Formula, Space group, Case, Theory, Lattice thermal conductivity along the a axis within a single 100 nm grain [W m⁻¹ K⁻¹], Phonon thermal conductivity in the b direction inside one 100 nm grain [W m⁻¹ K⁻¹], c-axis lattice thermal conductivity of a single 100 nm grain [W m⁻¹ K⁻¹]
La2TeF4, R-3m, at 600 K, r²SCAN, 1.5, 1.5, 1.1
Sr4FeNbO8, Cmmm, at 300 K, r2SCAN+U, 2.2, 1.6, 2.2
Ba2MnO3, C2/c, at 300 K, r2SCAN+U, 1.3, 1.5, 1.7
Mg3ZnV8O16, C2, at 300 K, r2SCAN+U, 9.6, 9.8, 9.4